LAK on r2SCAN geometries predicts that 4H-SiC (P63mc) with Ge on 2.08% of the C sites (1.0×10²¹ cm⁻³) (periodic array of neutral dopants, site beside 4 Si (quasi-cubic), at the undoped r2SCAN lattice, site symmetry 3m, no spin-orbit coupling) (remark: not checked against measurements; another form is close in energy, and other methods may prefer it) has a relative conduction band velocity at EF assuming one electron per dopant (doped over undoped, with the dopant-array band-folding correction) of 0.98, an unfolded conduction-band spectral weight at the Fermi level expected for one electron per dopant of 94 %, a relative Ge weight in conduction-band states at the one-electron-per-dopant filling level of 2.0 % and a contribution of the replaced host atom to the conduction band before doping, at the Fermi level for one electron per dopant of 0.9 %.
CCSD(T)//ωB97X-D3(BJ) gives H atom loss from gaseous C4H2 to form CHCCC (parent molecule: butadiyne) (remark: not checked against measurements) an energy required to break the bond at T = 0 K of 5.70 eV.
r²SCAN predicts that an In atom (neighbours O at 2.06, 2.15, 2.20, 2.37 and 2.37 Å; nearest metal Ga at 3.30 Å; 4.27 Å from the defect) at an O vacancy (charge +1; the missing O was bonded to 1 In and 2 Zn; nearest metals Zn at 1.9 Å, Zn at 2.0 Å, In at 2.7 Å, Ga at 3.6 Å and Zn at 3.6 Å) in a-InGaZnO4 model prepared by cooling at 270 K/ps (remark: a learned potential made the glass; this form is never the stable one in HSE06) has a s-projected atomic spin population (PAW sphere) of 0.002 electrons, a p-electron spin moment of the atom within its PAW sphere of 0.001 electrons and a d contribution to the atomic spin moment inside the PAW sphere of 0.000 electrons.
PBEsol on r2SCAN geometries predicts that vacancy-mediated migration of Ni in orthorhombic titanium silicide (TiSi2) [No. 70] (Ti-substitutional, in a pair with V_Ti, axes chosen so that c > b > a, rich limits at Δμi = 0 or zero vacancy formation energy, whichever is reached first, without other compounds) (remark: the same calculation in r2SCAN missed its lab check; an upper bound; may be too low, as another hop didn't converge; diffusion in real samples may be far faster) has an activation energy for diffusion including vacancy formation in the titanium-rich limit of 7.82 eV and an activation energy for diffusion including vacancy formation in the silicon-rich limit of 5.81 eV.
r2SCAN+rVV10 gives a surface Hf atom (bonded to 6 O, and to Cl of the adsorbate; 3.3 Å below the adsorbate-free surface's top heavy atom) beside intact adsorbed AlCl3 on OH-terminated amorphous HfO2 (6.7 OH nm⁻²) (adsorbate coverage of 0.84 per nm²) (remark: one small patch, and a learned potential made the glass; a bond of the surface opens) a minimum Hf–O bond length of 1.98 angstrom, a max. Hf-O bond distance of 2.36 angstrom and a d(Hf–Cl_ads) of 3.03 angstrom.
r2SCAN+rVV10 gives wurtzite ZnO doped with Sc (4.17% of cation sites), charge-compensated by cation vacancies (2.08% of cation sites) (fully relaxed, single Zn45Sc2O48 SQS, single domain) (remark: this method missed its lab check) a 31 component of the piezoelectric strain tensor d of -9.3 pm/V and a 15 component of the piezoelectric strain tensor d of -13.6 pm/V.
PBEsol predicts that polar orthorhombic (Pca21) Hf0.5Zr0.5O2 with Ca on 3.12% of the cation sites and compensating vacancies on 1.56% of the O sites ((001) film at +1% biaxial strain, one quasi-random Zr16Hf15CaO63 cell) (remark: not checked against measurements) has an a lattice parameter of 5.297 angstrom, a b-axis lattice constant of 5.089 angstrom and a lattice parameter c of 5.044 angstrom.
r2SCAN-D4//ωB97X-D3(BJ) predicts that the gas-phase dissociative electron attachment e⁻ + Hacac → CH3C(OH)CHCO⁻ (rearranged) + CH3 (parent molecule: acetylacetone (enol)) (remark: not checked against measurements) has an Eth (thermochemical, 0 K) of 0.80 eV.
transition-state theory on rev-vdW-DF2//r2SCAN+rVV10 (no better than guessing on published processes) predicts that the initial uptake of MoO2Cl2 after the inhibitor (dimethylamino)trimethylsilane (100 Pa; a full layer wherever it stays) on bare Mo(110) versus 4H-SiC(0001), with one H on each top Si atom (p_precursor = 10 Pa) (remark: this method missed its lab check on sticking probabilities; first steps on ideal surfaces, not a film's selectivity; the limits are for a further step that takes 1 s or no time; this approach missed its lab check on selectivity; uptake on Mo(110) may be too high) has a lower limit of log10 of the uptake rate on Mo(110) over that on H-terminated SiC (400 °C) of 11.6, a lower limit of log10 of the uptake rate on Mo(110) over that on H-terminated SiC (550 °C) of 10.3, a upper limit of log10 of the uptake rate on Mo(110) over that on H-terminated SiC (400 °C) of 13.5 and a upper limit of log10 of the uptake rate on Mo(110) over that on H-terminated SiC (550 °C) of 14.1.
PBEsol gives orthorhombic Pca2_1 HfO2:Y (6.25% of cation sites) with compensating vacancies on 1.56% and additional uncompensated vacancies on 1.56% of the O sites (zero external stress, one Hf30Y2O62 SQS supercell, one domain, index 1 for the long axis and 3 for the polar axis, pointing along P relative to fluorite) (remark: not checked against measurements) a piezoelectric stress coefficient e33 of -1.34 C m⁻², a piezoelectric stress coefficient e31 of -1.21 C m⁻², a piezoelectric stress coefficient e32 of -1.27 C m⁻², a piezoelectric stress coefficient e15 of -0.16 C m⁻² and a piezoelectric stress coefficient e24 of 0.69 C m⁻².
rev-vdW-DF2 predicts that SiH adsorbed on the W (110) facet has a shortest adsorbate-to-substrate Si–W bond distance of 2.47 angstrom and a Si–H bond length in the adsorbate of 1.50 angstrom.
rev-vdW-DF2 predicts that antiparallel bilayer PtS2 with AbC AcB stacking (P = 4 GPa along the layer normal, ABC notation starting at the bottom, uppercase for anion sites) (remark: not checked against measurements) has a VBM relative to the vacuum level above of -5.744 eV and an E_CBM − E_vac (top side) of -4.892 eV.
RPBE-D3//r2SCAN+rVV10 gives AlMe2Cl adsorbed on bare rutile SnO2(110) (adsorbed as the whole molecule, 0.78 per square nanometre) (remark: not checked against measurements; depends on the slab's thickness; at best metastable, as a reacted form is lower in r2SCAN+rVV10) an Ead with ½ E([AlMe2Cl]2) as the gas-phase reference of -1.81 eV.
PBEsol predicts that scandium-doped wurtzite GaN (25% of cation sites) (fully relaxed, single Ga36Sc12N48 SQS, single domain) (remark: not checked against measurements) has a C11 of 286 GPa, a C12 of 136 GPa, a C13 of 116 GPa, a C33 of 256 GPa and a C44 of 76 GPa.
LDA predicts that wurtzite Al0.75Sc0.25N with Be on 4.17% of the cation sites and O on 4.17% of the anion sites (stress-free, one quasi-random Al34Sc12Be2N46O2 cell) (remark: the same calculation in r2SCAN+rVV10 missed its lab check) has an electromechanical coupling coefficient k_t² of 21.1 %.
HSE06-D3(BJ)//r2SCAN+rVV10 predicts that the reaction O-InMe2* + NH2 → O-InMe(CH2)* + NH3 (hydrogen abstraction by a radical; following O-H* + InMe3 → O-InMe2* + CH4; the grafted In is bonded to one O and one OH of the surface) on α-cristobalite SiO2(101) at a hydroxyl coverage of 4.9 nm⁻² (one OH per silanol Si) (computational cell spanning 1.63 nm^2) (remark: not checked against measurements) has an energy of reaction ΔEr (reactants and products both separated) of -0.24 eV, a ΔE_rxn from separated reactants to products still adsorbed on the surface of -0.47 eV and a desorption energy of the gas-phase product of 0.23 eV.
r2SCAN+rVV10//rev-vdW-DF2 predicts that COH adsorbed on Si-terminated tetragonal WSi2(112) (remark: the same calculation in rev-vdW-DF2 missed its lab check) has a reaction energy to form it from the gases CH4, H2O and H2 of 2.05 eV.
r2SCAN ΔSCF on r2SCAN+rVV10 geometries predicts that a surface Si atom (bonded to Br and 3 Si; 2.1 Å below the surface's top heavy atom; one of 8 alike) of Si(100)-(2×1), with one Br on each dimer atom (remark: its lab check passed, but had no case like this) has a Si 2p3/2 binding energy (referenced to the vacuum level, calibrated to one measured line) of 105.45 eV, a XPS chemical shift of Si 2p3/2 from the substrate component of 0.76 eV, an initial-state Si 2p3/2 chemical shift referenced to the substrate signal of 0.60 eV and a final-state component of the Si 2p3/2 CLS (referenced to the substrate line) of 0.16 eV.
LAK on r2SCAN geometries gives an O atom (bonded to 3 In at 2.07 to 2.20 Å) in amorphous phase of In-Ga-Zn-O with 2:1:1 cation stoichiometry (quenched structure 5, no defects) (remark: such values missed their lab check; a learned potential made the glass) a ¹⁷O quadrupolar coupling constant C_Q of 3.69 MHz.
r2SCAN+rVV10 with HSE06 band edges gives a substitutional S impurity at the P site (S_P) in cubic In4AsP3 [No. 215] (ordered alloy, elemental reference states for all atomic chemical potentials) (remark: not checked against measurements) a formation energy with the Fermi level at midgap of -0.81 eV and a preferred defect charge q with the electron chemical potential at mid-gap of 1 e.
transition-state theory on r2SCAN+rVV10 predicts that Mo(CO)6 adsorbed on a full inhibitor layer of butyl(dimethylamino)dimethylsilane (bound by SiMe2(nBu)(NMe2) → SiC8H20N* + ½ H2; 2.0 per nm²) on clean (110) facet of Mo (surface cell area 1.54 nm², p = 10 Pa) (remark: not checked against measurements; with estimated vibrations) has a log10 θ_mol,eq (fractional, non-reactive) at 250 °C of -8.3.
transition-state theory on optB88-vdW//r2SCAN+rVV10 (no better than guessing on published processes) gives the initial uptake of tetrakis(dimethylamido)hafnium after the inhibitor trimethoxy(propyl)silane (100 Pa; a layer with a one-molecule gap in each cell wherever it stays) on clean tungsten (110) versus OH-terminated amorphous TiO2 (4.1 OH/nm²) (p_precursor = 10 Pa) (remark: r2SCAN+rVV10 missed its lab check on sticking probabilities; first steps on ideal surfaces, not a film's selectivity; one patch of a glass that a learned potential made; this approach missed its lab check on selectivity; uptake on TiO2 is rough) a base-10 logarithm of the uptake rate on W(110) relative to TiO2 at 150 °C of 0.0.
r2SCAN on HSE06 geometries gives a missing Ga atom (v_Ga) in β-Ga2O3 [No. 12] (charge 0, spin 1/2, on the Ga site with 4 O at a mean 1.84 Å, about C1 symmetry, nucleus: Ga with 4 O at 1.83 to 1.85 Å, 3.98 Å from the atom with the most spin) (remark: this charge is never the stable one; the isotropic part lacks core polarization; in a test radical the isotropic part was over 25% off the all-electron value) an isotropic hyperfine parameter a(⁶⁹Ga) of 4.39 MHz and a b(⁶⁹Ga) (axial hf term, A∥ = a + 2b) of 1.14 MHz.
ωB97M-V/C-PCM//B3LYP-D4 predicts that N(CH3)4⁺-assisted Si–O cleavage by aqueous OH⁻ in the Si(OH)3-OSiH3 model of SiO2 (3 additional explicit water molecules, 1 M preassociated etchant, associative pathway) (remark: this method missed its lab check) has a Gibbs free energy of association of the separated reactants into the reactant complex at 25 °C of -29.4 kJ/mol, a relative Gibbs energy of TS1 (Si-O formation, 25 °C, separated reactants taken as zero) of 21.4 kJ/mol, a Gibbs free energy of the intermediate (adduct) relative to the separated reactants at 25 °C of -5.7 kJ/mol, a Gibbs free energy of TS2 (Si–O bond cleavage) relative to the separated reactants at 25 °C of 12.8 kJ/mol and a Gibbs free energy of the product complex relative to the separated reactants at 25 °C of -33.8 kJ/mol.
one-shot HSE06 on r2SCAN+rVV10 orbitals and geometries gives a polar o-phase (Pca21) Hf0.5Zr0.5O2 (111) film with 5 layers of metal ions and vacuum on both sides (polar along c, Hf and Zr ordered in alternate layers, after adsorption of 4 HF on each face of the 45 Å² cell) (remark: not checked against measurements) a bulk energy of the parent phase with respect to monoclinic P21/c bulk of 66.1 meV per cation.
PBE0-D3(BJ) predicts that the gas-phase reaction Ga(SiH3)Cl2 → GaCl2 + SiH3 (remark: not checked against measurements) has a bond dissociation enthalpy at 298 K of 278.0 kJ/mol and a ΔS(298 K, 1 bar) for the reaction of 141 J/(mol K).
HSE06 on r2SCAN geometries predicts that an In atom (bonded to 6 O at 2.09 to 2.28 Å) in amorphous In-Ga oxide (In:Ga = 3:1) (defect-free, quenched sample 1) (remark: such values missed their lab check, which had only other elements; a learned potential made the glass; the sign means little, as η is near 1) has a ¹¹⁵In NQCC (C_Q) of -142 MHz.
r²SCAN gives diffusion of the O vacancy in bulk rock-salt MgO (Q = 0) (remark: not checked against measurements; not relaxed in its magnetic state) a migration energy barrier of 4.68 eV.
binary-encounter-Bethe (BEB) theory on Hartree-Fock orbitals with an ωB97M-V threshold predicts that gaseous SnMe3(tBu) (name: (tert-butyl)trimethyltin) (remark: not checked against measurements) has a Maxwellian electron-impact ionization rate coefficient at Te = 2 eV of 6.2e-16 m³/s, a Maxwellian electron-impact ionization rate coefficient at Te = 3 eV of 4.8e-15 m³/s, a Maxwellian electron-impact ionization rate coefficient at Te = 5 eV of 3.1e-14 m³/s and a Maxwellian electron-impact ionization rate coefficient at Te = 10 eV of 1.6e-13 m³/s.
ωB97M-V//ωB97X-D3(BJ) gives the ionizing electron–YCl3(AsH3) collision producing YCl3 + AsH3⁺ + 2e in the gas phase (remark: not checked against measurements) an Eth (thermochemical, 0 K) of 10.42 eV.
LDA gives gadolinium–titanium co-doped tetragonal Hf0.5Zr0.5O2 (P42/nmc), on 12.5% and 6.25% of cation sites respectively, with 3.12% of O sites vacant as compensation (cell and ions relaxed to zero stress, single Hf13Zr13Gd4Ti2O62 SQS cell) (remark: not checked against measurements; the tetragonal cell is distorted, and is tetragonal only on average) a pseudocubic lattice parameter, shortest axis of 5.052 angstrom, an intermediate axis length of the pseudocubic unit cell of 5.072 angstrom and a largest of the three pseudocubic cell lengths of 5.112 angstrom.
r²SCAN gives an In atom (neighbours O at 2.01, 2.06, 2.12, 2.25 and 2.29 Å; nearest metal Zn at 3.02 Å; 2.56 Å from the defect) at interstitial H (charge +1; as a hydroxyl; nearest metals Zn at 2.3 Å, In at 2.6 Å, In at 2.7 Å, In at 2.8 Å and In at 2.8 Å) in amorphous In-Zn-O with In:Zn = 2:1 (remark: not checked against measurements; a learned potential made the glass; without the cell's charged background, about 0.2 eV higher per unit of positive charge; with the core hole its sign may differ) an initial-state In 1s core-level binding energy shift relative to the In average in the defect-free film of 0.01 eV and a change in the atom's initial-state In 1s binding energy on introducing the defect of 0.32 eV.